DFT results

Compound, System, Method, Remark, "Pseudocubic lattice parameter, shortest axis [Å]", Intermediate pseudocubic lattice parameter [Å], Pseudocubic long-axis length [Å]
antipolar Pbca phase of Hf0.5Zr0.5O2 with Gd substituted on 6.25% of the cation sites and 1.56% of the O sites vacant for charge compensation, "clamped to the polar phase's (001) plane at -1% biaxial strain, in its own lowest orientation, one quasi-random Hf15Zr15Gd2O63 cell", LDA, not checked against measurements, 4.965, 5.073, 5.161
tetragonal (P42/nmc) Hf0.5Zr0.5O2 with Y on 12.5% of the cation sites and Ta on 12.5% of the cation sites, "stress-free, one quasi-random Hf12Zr12Y4Ta4O64 cell", r2SCAN, not checked against measurements, 5.106, 5.117, 5.211
monoclinic (P21/c) ZrO2 with Zn on 6.25% of the cation sites and compensating vacancies on 3.12% of the O sites, "stress-free, one quasi-random Zr30Zn2O62 cell", PBEsol, not checked against measurements, 5.138, 5.190, 5.298
monoclinic (P21/c) HfO2 with Al on 12.5% of the cation sites and compensating vacancies on 3.12% of the O sites, "clamped to the polar phase's (111) plane at -2% biaxial strain, in its own lowest orientation, one quasi-random Hf28Al4O62 cell", r2SCAN, not checked against measurements, 5.029, 5.100, 5.323
"vanadium-doped monoclinic Hf0.5Zr0.5O2, S.G. P21/c, cation-site fractions 12.5% V and 3.12% compensating vacancies", "stress-free, one quasi-random Zr14Hf13V4O64 cell", r²SCAN+rVV10, not checked against measurements, 5.077, 5.133, 5.332
"antipolar orthorhombic (Pbca) Hf0.5Zr0.5O2 with Gd on 6.25% of the cation sites, Ti on 3.12% of the cation sites and compensating vacancies on 1.56% of the O sites", "stress-free, one quasi-random Zr15Hf14Gd2TiO63 cell", r²SCAN+rVV10, not checked against measurements, 5.045, 5.073, 5.254
antipolar Pbca phase of HfO2 with Mg substituted on 3.12% of the cation sites and 1.56% of the O sites vacant for charge compensation, "clamped to the polar phase's (001) plane at -2% biaxial strain, in its own lowest orientation, one quasi-random Hf31MgO63 cell", LDA, not checked against measurements, 4.876, 5.070, 5.180
monoclinic P21/c Hf0.5Zr0.5O2 co-doped with Y (12.5%) and Nb (12.5%) on the cation sublattice, "stress-free, one quasi-random Hf12Zr12Y4Nb4O64 cell", PBEsol, not checked against measurements, 5.126, 5.211, 5.294
"Y-doped m-Hf0.5Zr0.5O2 (P21/c), 12.5 cat% Y, with 3.12% compensating O vacancies", "stress-free, one quasi-random Hf14Zr14Y4O62 cell", HSE06, not checked against measurements, 5.182, 5.209, 5.334
"antipolar orthorhombic (Pbca) Hf0.5Zr0.5O2 with Y on 12.5% of the cation sites, Ti on 6.25% of the cation sites and compensating vacancies on 3.12% of the O sites", "stress-free, one quasi-random Hf13Zr13Y4Ti2O62 cell", r2SCAN, not checked against measurements, 5.063, 5.126, 5.254
tetragonal (P42/nmc) ZrO2:Sr with Sr at a cation-site fraction of 6.25% and compensating V_O at an O-site fraction of 3.12%, "stress-free, one quasi-random Zr30Sr2O62 cell", PBEsol, not checked against measurements, 5.097, 5.114, 5.158
tetragonal (P42/nmc) ZrO2 with Ga on 6.25% of the cation sites and compensating vacancies on 1.56% of the O sites, "clamped to the polar phase's (111) plane at +2% biaxial strain, in its own lowest orientation, one quasi-random Zr30Ga2O63 cell", PBEsol, "not checked against measurements; the tetragonal cell is distorted, and is tetragonal only on average", 5.093, 5.094, 5.225
tetragonal (P42/nmc) ZrO2:Tm with Tm at a cation-site fraction of 18.8% and compensating V_O at an O-site fraction of 4.69%, "stress-free, one quasi-random Zr26Tm6O61 cell", LDA, "not checked against measurements; the tetragonal cell is distorted, and is tetragonal only on average; nearer to cubic than to tetragonal", 5.072, 5.074, 5.076
polar orthorhombic (Pca21) Hf0.5Zr0.5O2 with Ti on 6.25% of the cation sites, "clamped to the polar phase's (111) plane at +2% biaxial strain, in its own lowest orientation, one quasi-random Hf15Zr15Ti2O64 cell", r²SCAN+rVV10, not checked against measurements, 5.056, 5.078, 5.306
"Pca2₁ Hf0.5Zr0.5O2 with 6.25% La on cation sites, compensated by vacancies on 1.56% of O sites", "clamped to the polar phase's (111) plane at -3% biaxial strain, in its own lowest orientation, one quasi-random Hf15Zr15La2O63 cell", LDA, not checked against measurements, 4.997, 5.036, 5.157
"non-polar orthorhombic (Pbcn) HfO2 with Ce on 6.25% of the cation sites, with the dopants filling adjacent cation planes in turn, normal to the polar phase's c axis", "stress-free, Hf30Ce2O64 cell", LDA, -, 4.935, 5.151, 5.607
"lanthanum–gallium co-doped tetragonal ZrO2 (P42/nmc), on 3.12% and 3.12% of cation sites respectively, with 1.56% of O sites vacant as compensation", "stress-free, one quasi-random Zr30LaGaO63 cell", r2SCAN, not checked against measurements, 5.109, 5.115, 5.230
"In-doped m-ZrO2 (P21/c), 6.25 cat% In, with 1.56% compensating O vacancies", "stress-free, one quasi-random Zr30In2O63 cell", HSE06, not checked against measurements, 5.160, 5.196, 5.331
monoclinic (P21/c) ZrO2 with Ga on 12.5% of the cation sites and compensating vacancies on 3.12% of the O sites, "clamped to the polar phase's (001) plane at +2% biaxial strain, in its own lowest orientation, one quasi-random Zr28Ga4O62 cell", PBEsol, not checked against measurements, 5.084, 5.137, 5.354
Hf0.5Zr0.5O2 with the monoclinic P21/c structure and 6.25% cationic substitution by Ge, "clamped to the polar phase's (111) plane at -1% biaxial strain, in its own lowest orientation, one quasi-random Hf15Zr15Ge2O64 cell", r2SCAN, not checked against measurements; the monoclinic phase is strongly distorted, 5.059, 5.161, 5.387
"Gd,Ti-codoped m-ZrO2 (P21/c), 12.5% Gd and 6.25% Ti per cation site, compensating V_O on 3.12% of O sites", "stress-free, one quasi-random Zr26Gd4Ti2O62 cell", HSE06, not checked against measurements, 5.208, 5.215, 5.350
tetragonal (P42/nmc) ZrO2:Ca with Ca at a cation-site fraction of 6.25% and compensating V_O at an O-site fraction of 3.12%, "clamped to the polar phase's (111) plane at +2% biaxial strain, in its own lowest orientation, one quasi-random Zr30Ca2O62 cell", PBEsol, "not checked against measurements; the tetragonal cell is distorted, and is tetragonal only on average", 5.130, 5.148, 5.174
tetragonal (P42/nmc) ZrO2:Al with Al at a cation-site fraction of 6.25% and compensating V_O at an O-site fraction of 1.56%, "clamped to the polar phase's (001) plane at -3% biaxial strain, in its own lowest orientation, one quasi-random Zr30Al2O63 cell", LDA, not checked against measurements, 4.850, 5.034, 5.157
"(Al, Sc)-codoped HfO2 in the antipolar Pbca structure (6.25% and 6.25% cation substitution, respectively, with compensating vacancies at 3.12% of O sites)", "stress-free, one quasi-random Hf28Al2Sc2O62 cell", PBEsol, not checked against measurements, 4.988, 5.030, 5.180
tetragonal (P42/nmc) Hf0.5Zr0.5O2:Lu with Lu at a cation-site fraction of 12.5% and compensating V_O at an O-site fraction of 3.12%, "stress-free, one quasi-random Hf14Zr14Lu4O62 cell", LDA, not checked against measurements, 5.045, 5.058, 5.062
P42/nmc tetragonal Hf0.5Zr0.5O2 containing 12.5% indium and 12.5% tantalum on the metal sites, "stress-free, one quasi-random Hf12Zr12In4Ta4O64 cell", PBEsol, not checked against measurements, 5.061, 5.075, 5.213
antipolar orthorhombic (Pbca) ZrO2, "clamped to the polar phase's (001) plane at -1% biaxial strain, in its own lowest orientation", r2SCAN, not checked against measurements, 5.021, 5.119, 5.233
polar orthorhombic (Pca21) ZrO2 with Ce on 6.25% of the cation sites, "clamped to the polar phase's (111) plane at -2% biaxial strain, in its own lowest orientation, one quasi-random Zr30Ce2O64 cell", r2SCAN, not checked against measurements, 5.075, 5.095, 5.254
tetragonal (P42/nmc) ZrO2:Yb with Yb at a cation-site fraction of 18.8% and compensating V_O at an O-site fraction of 4.69%, "stress-free, one quasi-random Zr26Yb6O61 cell", LDA, not checked against measurements; nearer to cubic than to tetragonal, 5.069, 5.070, 5.072
polar orthorhombic (Pca21) ZrO2 with Y on 6.25% of the cation sites and compensating vacancies on 1.56% of the O sites, "clamped to the polar phase's (001) plane at 0% biaxial strain, in its own lowest orientation, one quasi-random Zr30Y2O63 cell", PBEsol, not checked against measurements, 5.066, 5.099, 5.265
antipolar Pbca phase of HfO2 with Sc substituted on 18.8% of the cation sites and 4.69% of the O sites vacant for charge compensation, "stress-free, one quasi-random Hf26Sc6O61 cell", PBEsol, not checked against measurements, 5.009, 5.059, 5.168
antipolar o-Hf0.5Zr0.5O2 (Pbca) with uncompensated V_O on 3.12% of O sites, "stress-free, one quasi-random Hf16Zr16O62 cell", r²SCAN+rVV10, not checked against measurements, 5.013, 5.046, 5.239